Q: What does r²SCAN give for Ba2CuTeO6 (space group I4/mmm) (at 300 K)?
A: The single-grain lattice thermal conductivity κ<sub>l</sub> (a axis, 100 nm grain) is 3.6 W/(m·K), the κ<sub>L</sub> along b in a single 100 nm grain is 3.6 W/(m·K) and the c-axis lattice thermal conductivity of a single 100 nm grain is 1.9 W/(m·K).

Q: What does r²SCAN give for GeSi<sub>2</sub>S<sub>6</sub> (space group C2/c, #15)?
A: The minimum Si–S interatomic distance is 2.12 angstrom and the minimum Ge–S interatomic distance is 2.22 angstrom.

Task: estimate the r²SCAN + spin-orbit coupling result for holes in La2HfO5 (space group C2/c).
Answer: thermopower at 600 K for a doping level of 1e+18 cm⁻³ 789 μV/K, thermopower at 600 K for a doping level of 1e+19 cm⁻³ 590 μV/K, thermopower at 600 K for a doping level of 1e+20 cm⁻³ 392 μV/K and thermopower at 600 K for a doping level of 1e+21 cm⁻³ 196 μV/K

Task: estimate the r²SCAN result for celestine (strontium sulphate).
Answer: frequency of the strongest IR mode 1062 cm⁻¹, absolute infrared intensity of the most intense band 831 km/mol, total infrared intensity 3255 km/mol and maximum polar-mode LO frequency ω<sub>LO</sub> 1263 cm⁻¹